DFT results

[LDA] Ti₂Nb in I4/mmm, (001) facet, d_slab = 13.1 Å: average DOS within approximately ±0.2 eV of the Fermi level = 1.767 states/eV per atom
[PBEsol] NbW₂Mo in Fm3̄m: average DOS within approximately ±0.2 eV of the Fermi level = 0.388 states/eV per atom, ⟨v_F⟩ = 7.929 10⁵ m/s
[r2SCAN+SOC] Ba₂Mg₂ScBi₄ in C2/m: average DOS within approximately ±0.2 eV of the Fermi level = 0.230 states/eV per atom
[r2SCAN] ZrTi4 in I4/m, (110) surface, 13.9 Å film: average DOS within approximately ±0.2 eV of the Fermi level = 1.381 states/eV per atom
[HSEsol] HfZr₃N₂ in Amm2: average DOS within approximately ±0.2 eV of the Fermi level = 0.360 states/eV per atom
[LDA] MgRuRhSi in F4̄3m, (110) facet, d_slab = 8.4 Å (remark: doubtful): average DOS within approximately ±0.2 eV of the Fermi level = 0.628 states/eV per atom
[r2SCAN+SOC] La₂RuPd in Fm3̄m, (110) facet, d_slab = 10.1 Å: average DOS within approximately ±0.2 eV of the Fermi level = 0.603 states/eV per atom
[LDA] Ir₂Sn₃ in C2/c, (010) facet, d_slab = 12.0 Å: average DOS within approximately ±0.2 eV of the Fermi level = 0.375 states/eV per atom